DFT results

Compound  Space group  Case  Functional  HSE06 adsorption energy of OH [eV]
AlSbO4 (110)  I41md  slab: large  the study of adsorption in HSE06 (starting from r2SCAN's structures)  1.55
WTa3SnBi3O16 (100)  P-1  -  the study of adsorption in HSE06 (starting from r2SCAN's structures)  1.68
Gd2GeO5 (100)  P21/c  -  the study of adsorption in HSE06 (starting from r2SCAN's structures)  2.25
Ga6Mg5O14 (110)  Cmc21  slab: large  the study of adsorption in HSE06 (starting from r2SCAN's structures)  0.19
CrGaO3 (100)  C2/m  slab: large  the study of adsorption in HSE06 (starting from r2SCAN's structures)  1.26
zircon VLuO4 (100)  -  slab: large  the study of adsorption in HSE06 (starting from r2SCAN's structures)  2.38
Nb3KO8 (001)  P21/m  slab: large  the study of adsorption in HSE06 (starting from r2SCAN's structures)  2.43
GaAlO3  P2/c  (10-1) surface, slab: large  the study of adsorption in HSE06 (starting from r2SCAN's structures)  1.46